DFT results

An In atom (neighbours O at 2.10, 2.11 and 2.13 Å; nearest metal Zn at 3.08 Å; 2.24 Å from the defect) with the most spin in its sphere at an O vacancy holding one H (charge 0; as H on metal; the missing O was bonded to 1 In, 1 Ga and 2 Zn; nearest metals Ga at 1.9 Å, Zn at 2.0 Å, In at 2.2 Å, Zn at 2.7 Å and Ga at 3.5 Å) in low-density a-InGaZnO4 (ρ = 5.53 g/cm³) was studied in r2SCAN (remark: a learned potential made the glass; it may ionize in a larger cell; this form is never the stable one in HSE06), where its s-orbital spin population in the atom's PAW sphere equals 0.204 electrons, its p-projected spin density integrated over the atomic PAW sphere equals 0.082 electrons and its d contribution to the atomic spin moment inside the PAW sphere equals -0.003 electrons.